Computed values

r2SCAN+rVV10 gives Y/F co-doped o-Hf₀.₅Zr₀.₅O₂ (nonpolar Pbcn, Y on 3.12% of cation sites, F on 1.56% of anion sites) (stress-free, one quasi-random Zr16Hf15YO63F cell) an effective coordination number of Y of 5.9, a mean bond length of Y of 2.222 Å, an effective coordination number of Hf of 5.8, a mean bond length of Hf of 2.081 Å, an effective coordination number of Zr of 5.8 and a mean bond length of Zr of 2.095 Å.